| compound | symmetry | system | method | remark | highest phonon wavenumber at q = 0 (without LO–TO splitting) [cm-1] |
|---|---|---|---|---|---|
| Ga2At3 | I41/amd | +1.5% biaxial strain in the (110) plane | r2SCAN | without LO-TO splitting | 106 |
| ScHfSn | P4/nmm | - | PBEsol | without LO-TO splitting | 202 |
| GeYZn₂ | P4/mmm, #123 | (001)-plane biaxial strain: +2.4%, cell clamped out of plane | HSE06 | without LO-TO splitting | 197 |
| RbHS | P21/m | +1.5% biaxial strain in the (010) plane, other dimensions held | r2SCAN | without LO-TO splitting | 2657 |
| Mo₇Ti | P4/mmm, #123 | -3% isotropic strain within the (001) plane | EAM (force field) | without LO-TO splitting | 313 |
| MgSe₂Zn | R3m, #160 | at 3 GPa | PBEsol | without LO-TO splitting | 318 |
| Pb₂SeTe | R3̄m, #166 | (0001)-plane biaxial strain: +3%, cell clamped out of plane | r2SCAN | without LO-TO splitting | 128 |
| BaIr2Ni | R3m | - | PBEsol | without LO-TO splitting | 242 |
| LaZr3Al8 | P3m1 | - | PBEsol | without LO-TO splitting | 456 |
| Nb₂Si₂Ti | P4/mbm, #127 | - | PBEsol | without LO-TO splitting | 487 |
| TaMo3 | Fm-3m | - | PBEsol | without LO-TO splitting | 238 |
| AgCuIn₂Se₂Te₂ | P1, #1 | - | MACE-MPA-0 (machine-learned potential) | without LO-TO splitting | 184 |
| ClCsHORb | P1, #1 | -0.75% isotropic strain within the (001) plane | GAM | without LO-TO splitting | 3865 |
| Ag4ZnCuAl2 | Cmmm | on the lattice of Pd4ZnCuAl2 | r2SCAN | without LO-TO splitting | 313 |
| AgAl₇Y₂ | P4̄m2, #115 | - | PET-MAD-S 1.6 (machine-learned potential) | without LO-TO splitting | 437 |
| B₂Pt₆Sr | P6/mmm, #191 | - | SevenNet-0 (machine-learned potential) | without LO-TO splitting | 541 |